Simulation summary

1. 4H-SnS2 (P6_3mc), cobalt-on-tin substitution: the study of a defect (r2SCAN+rVV10, along one configuration coordinate) defect electron-phonon coupling strength (Huang-Rhys S) 107.9
2. BaRhIn2 (Cmcm): DFT-r2SCAN magnetic moment 0.00 μB/atom
3. ZrMgO3 (R3c), interstitial neon: the study of a defect (r2SCAN, against HSE06's band edges) defect formation energy (DFE) with EF at the center of the band gap, under defect-favoring growth conditions 2.54 eV, energy to form the interstitial from its elemental reservoir at a mid-gap Fermi level 2.54 eV
4. BaMn2O4 (P21/m): DFT-HSE06 theoretical smallest direct band-gap energy Eg,dir 3.12 eV
5. SnCu2SeS2 (Cc): DFT-HSE06 theoretical energy band gap 0.56 eV
6. Li4Sn3O8 (R-3m): DFT-r2SCAN ρ 5.00 g cm⁻³, ΔE vs. competing phases 56 meV/atom, atomization energy per atom 4.55 eV/atom
7. LaNaP2S6 (P-31c): DFT-r2SCAN shear elastic modulus 8 GPa, tensile modulus 20 GPa
8. tetragonal In2S3, germanium-on-sulfur substitution: the study of a defect (r2SCAN, against HSE06's band edges) ΔHf of the defect at EF = E_VBM + Eg/2 on its energetically preferred site, in its most favorable growth limit -0.15 eV